Computed values

Q: What does r2SCAN give for Ta2Nb2C3 (C2/m)?
A: The worst-axis ρ_0λ is 16.9 ×10⁻¹⁶ Ω m².

Task: estimate the r2SCAN result for TaCuGaAl (Pmmm).
Answer: DOS at E_F with SOC 0.23 per eV per atom

Task: estimate the r2SCAN result for ScAgAl (P-62m).
Answer: ħω_p (intraband, unscreened) 2.94 eV, lowest principal unscreened plasma frequency 1.32 eV, ħω of the lowest plasmon 12.37 eV, plasmonic FOM (−Re ε/Im ε) at 633 nm 0.14, percentage of solar radiation absorbed by an opaque slab 41 % and luminous transmittance of a 10 nm thick film 24 %

Task: estimate the r2SCAN result for CuSi (Immm) (remark: metallic, and in good metals electrons carry most of the heat).
Answer: electronic thermal conductivity from the Wiedemann–Franz law at room temperature 98 W/m-K, K/μ 2.19, longitudinal wave velocity 6.04 km/s, transverse wave speed c_T 3.22 km/s, average sound speed v_avg 3.59 km/s, T_Debye 446 K and amorphous limit of the lattice thermal conductivity 1.2 W/m-K